Computed values

Formula & Space group & Case & Theory & Remark & Axial component b of the ¹⁸¹Ta hyperfine tensor (A∥ = A_iso + 2b) [MHz] \\
\hline
HfO2 & Pca21, no. 29 & Ta_Hf center, charge 0, spin 1/2, about C1 symmetry, nucleus: Ta with 7 O at 2.02 to 2.25 Å, part of the defect and with the most spin & HSE06 hybrid DFT & transition-metal guests' couplings missed their lab check; the electron may be partly the host's own; the orbital term is left out, and may be large; the isotropic part lacks core polarization; in a test radical the isotropic part was over 25% off the all-electron value & -76.3 \\
baddeleyite (ZrO2) & - & La_Zr–Ta_Zr pair, charge +1, spin 1/2, about C1 symmetry, nucleus: Ta with 7 O at 1.90 to 2.33 Å, part of the defect, 2.12 Å from the atom with the most spin & DD-PBE0 on HSE06 geometries & transition-metal guests' couplings missed their lab check; a lower, rearranged state exists; the isotropic part lacks core polarization & 2.72 \\